First-principles data

3C-SiC in F-43m, Ga on Si's site, 3C polytype, charge 0, spin 1/2, about C3v symmetry, nucleus: C with 3 Si at 1.85 to 1.87 Å and 1 Ga at 1.98 Å, 3.29 Å from the atom with the most spin, mean of 3 alike by HSE06 → principal ¹³C hyperfine value (smallest in size) -2.77 MHz, principal ¹³C hyperfine value (middle in size) -2.88 MHz, principal ¹³C hyperfine value (largest in size) 13.9 MHz, core-polarization part of the isotropic ¹³C hyperfine coupling -6.22 MHz